{"formula": "clean Al-terminated RuAl(100) surface (CsCl-type structure)", "case": "142 Å² surface cell", "xc": "PBEsol + Boltzmann transport", "remark": "the same calculation in r2SCAN missed its lab check on pure metals", "diffuse scattering fraction 1 - p (0 for specular scattering)": 0.013, "excess resistivity × film thickness per surface, thick-film limit [μΩ cm nm]": 0.11, "surface diffuseness 1 − p of the unrelaxed structure (0 = fully specular)": 0.052, "surface-scattering contribution to the resistivity–thickness product per surface, thick-film limit, for fully diffuse scattering (p = 0) [μΩ cm nm]": 8.45}
{"formula": "fcc Ir(111) with a single C adatom per supercell", "case": "102 Å² surface cell", "xc": "PBEsol+SOC + Boltzmann transport", "remark": "the same calculation in r2SCAN missed its lab check", "diffuse scattering fraction 1 - p (0 for specular scattering)": 0.675, "excess resistivity × film thickness per surface, thick-film limit [μΩ cm nm]": 4.21, "σd (diffuse scattering, per defect) [Å²]": 18.4, "increase in ρt over the clean surface, normalized to 1 defect per nm² [μΩ cm nm]": 1.15}
{"formula": "Al-terminated CsCl-type NiAl(100) with one surface Al vacancy per cell", "case": "131 Å² surface cell", "xc": "LAK + Boltzmann transport", "remark": "the same calculation in r2SCAN missed its lab check on pure metals", "diffuse scattering fraction 1 - p (0 for specular scattering)": 0.281, "excess resistivity × film thickness per surface, thick-film limit [μΩ cm nm]": 3.17, "σd (diffuse scattering, per defect) [Å²]": 34.0, "increase in ρt over the clean surface, normalized to 1 defect per nm² [μΩ cm nm]": 3.84}
{"formula": "fcc Cu(111) with 4.5 O atoms per nm², deposited at random and annealed", "case": "mean of 2 samples, 89 Å² surface cell", "xc": "LAK + Boltzmann transport", "remark": "the same calculation in r2SCAN missed its lab check", "diffuse scattering fraction 1 - p (0 for specular scattering)": 0.755, "excess resistivity × film thickness per surface, thick-film limit [μΩ cm nm]": 8.86}
{"formula": "hcp Ru(11-22) with a flat, clean surface", "case": "primitive surface cell", "xc": "LAK + Boltzmann transport", "remark": "the same calculation in r2SCAN missed its lab check", "diffuse scattering fraction 1 - p (0 for specular scattering)": 0.765, "(ρ_film − ρ0)·t/2 for a thick film with two identical surfaces, averaged over current directions [μΩ cm nm]": 7.46, "one surface's contribution to (ρ − ρ0)d in a thick film with current along [1-100] [μΩ cm nm]": 8.12, "one surface's contribution to (ρ − ρ0)d in a thick film with current along [11-2-3] [μΩ cm nm]": 6.80, "surface diffuseness 1 − p of the unrelaxed structure (0 = fully specular)": 0.760, "surface-scattering contribution to the resistivity–thickness product per surface, thick-film limit, for fully diffuse scattering (p = 0) [μΩ cm nm]": 9.76}
{"formula": "fcc Rh(100) with 7.8 nm⁻² of C, randomly deposited and then annealed", "case": "mean of 2 samples, 116 Å² surface cell", "xc": "r2SCAN + Boltzmann transport", "remark": "this method missed its lab check", "diffuse scattering fraction 1 - p (0 for specular scattering)": 0.664, "excess resistivity × film thickness per surface, thick-film limit [μΩ cm nm]": 4.42}
{"formula": "bcc W(100) with one adsorbed N atom per cell", "case": "161 Å² surface cell", "xc": "PBEsol + Boltzmann transport", "remark": "the same calculation in r2SCAN missed its lab check; the bare face reconstructs in this cell", "diffuse scattering fraction 1 - p (0 for specular scattering)": 0.666, "excess resistivity × film thickness per surface, thick-film limit [μΩ cm nm]": 11.52, "σd (diffuse scattering, per defect) [Å²]": 30.0, "increase in ρt over the clean surface, normalized to 1 defect per nm² [μΩ cm nm]": 5.19}
{"formula": "smooth, adsorbate-free (321)-oriented BCC Mo surface", "case": "primitive surface cell", "xc": "PBEsol + Boltzmann transport", "remark": "the same calculation in r2SCAN missed its lab check", "diffuse scattering fraction 1 - p (0 for specular scattering)": 0.599, "(ρ_film − ρ0)·t/2 for a thick film with two identical surfaces, averaged over current directions [μΩ cm nm]": 6.58, "one surface's contribution to (ρ − ρ0)d in a thick film with current along [1-1-1] [μΩ cm nm]": 4.22, "one surface's contribution to (ρ − ρ0)d in a thick film with current along [1-45] [μΩ cm nm]": 8.93, "surface diffuseness 1 − p of the unrelaxed structure (0 = fully specular)": 0.592, "surface-scattering contribution to the resistivity–thickness product per surface, thick-film limit, for fully diffuse scattering (p = 0) [μΩ cm nm]": 10.97}